Computed values

At the DFT-r2SCAN level, the symmetric tilt grain boundary (20-21)[1-210] in hexagonal close-packed ruthenium (pulled along its normal at 0 K with the lateral lattice held, 44-site bicrystal 2.7 Å across at its narrowest with boundaries 13 Å apart) (remark: not checked against measurements) shows a change in the ideal tensile strength from the perfect crystal's (that being pulled the same way in its smallest cell) of -26.5 %.
At the DFT-PBEsol level, the band of the symmetric Ru-C stretch of CH2 bonded to C and Ru (one mode per cell) at the reacting site after the step Ru(dmbd)(CO)3 → Ru(dmbd)(CO)2* + CO* (dmbd = 2,3-dimethylbutadiene) on bare (110)-oriented Mo (1.1 nm² cell) (remark: such values missed their lab check in r2SCAN+rVV10; the product may have lower forms) shows a harmonic wavenumber of 385 cm-1.
According to r2SCAN+rVV10, the antipolar Pbca phase of Hf0.5Zr0.5O2 with Al substituted on 12.5% of the cation sites and 3.12% of the O sites vacant for charge compensation (clamped to the polar phase's (001) plane at -2% biaxial strain, in its own lowest orientation, one quasi-random Hf14Zr14Al4O62 cell) has a volume per cation site of 32.50 Å³ and a mean in-plane stress (positive if tensile) of 0.5 GPa.
According to rev-vdW-DF2, (CH3)3CNH adsorbed on aluminum-terminated Al3Ta(110) after deposition of 17.2 at./nm² of aluminum (1.4 nm² cell) (remark: this method missed its lab check on clean surfaces) has a formation energy (against CH4(g), NH3(g) and H2(g)) of 1.19 eV and a change in adsorption energy from the clean surface (positive if weaker) of -0.07 eV.
According to DFT-r2SCAN, Pca2₁ HfO2 with Sr on 3.12% and Ta on 6.25% of the cation sites (stress-free, one quasi-random Hf29Ta2SrO64 cell, single domain, axis 1 the long one and 3 along the polarization as counted from fluorite) (remark: not checked against measurements) has an elastic constant C44 of 93 GPa, an elastic constant C55 of 88 GPa and an elastic constant C66 of 131 GPa.
According to transition-state theory on ωB97M-V//r2SCAN+rVV10, the reaction O-H* + AlMe2(OiPr) → O-AlMe(OiPr)* + CH4 (first ligand exchange) on hydroxylated wurtzite ZnO (10-10) with terminal OH, bridging OH and H2O densities of 3.0, 3.0 and 3.0 nm⁻² respectively (1.34 nm² cell) (remark: r2SCAN+rVV10 missed its lab check on barriers) has a log10 of the rate constant of crossing the barrier in s⁻¹ (from the adsorbed state, 100 °C) of 0.4, a log10 of the rate constant of crossing the barrier in s⁻¹ (from the adsorbed state, 200 °C) of 3.0, a log10 of the rate constant of crossing the barrier in s⁻¹ (from the adsorbed state, 300 °C) of 4.7 and a log10 of the rate constant of crossing the barrier in s⁻¹ (from the adsorbed state, 400 °C) of 5.9.
At the RPBE level, the rearranged defect that replaces one Al with N in AlPt (No. 198) (remark: not checked against measurements) shows a formation energy relative to that of interstitial N next to a vacancy of Al of -0.38 eV.
According to DD-r2SCAN, an interstitial H atom paired with a substitutional Si atom (H_i–Si_Ge) in germanium (Ge) (net spin 0 μB at charge +1 and 1 μB at charge 0) (remark: one charge is never the lowest (negative U); such barriers missed their lab check, and real ones can be far lower) has a classical capture barrier from the configuration-coordinate curves (hole capture at charge 0) of 1.18 eV.